compound & case & functional & carbon-13 contact hyperfine coupling [MHz] & dipolar ¹³C hyperfine coupling constant T (A∥ = a_iso + 2T) [MHz] & net unpaired spin inside the atomic Voronoi polyhedron [electrons] \\
\hline
4H-CSi & point defect B(C), 4H polytype, charge 0, spin 1/2, on the quasi-cubic site of C, about C1 symmetry, nucleus: C with 4 Si at 1.87 to 1.89 Å, 3.07 Å from the atom with the most spin & PBEsol on HSE06 geometries & 1.94 & 2.85 & 0.026 \\